Q: What does r2SCAN ΔSCF on r2SCAN+rVV10 geometries give for a surface O atom (bonded to Si, and to Si of the adsorbate; 0.4 Å below the adsorbate-free surface's top heavy atom) beside the adsorbed product of the step O-SiHCl2* + H2O → O-SiHCl(OH)* + HCl (earlier: SiHCl3 binds at O-H and loses Cl as HCl) on amorphous SiO2 with 4.1 OH groups/nm² (adsorbed at a surface density of 0.69 × 10¹⁴ per cm²) (remark: its lab check passed, but had no case like this; one small patch, and a learned potential made the glass; the surface is metastable, as it has a lower form; the product may have lower forms)?
A: The core-level O 1s binding energy (from the vacuum level of the adsorbate-free surface, calibrated to one measured line) is 538.29 eV, the core-level O 1s binding-energy shift (relative to the substrate's own line) is 0.08 eV, the initial-state part of the O 1s shift (relative to the substrate's own line) is -0.04 eV and the final-state (screening) part of the O 1s shift (relative to the substrate's own line) is 0.12 eV.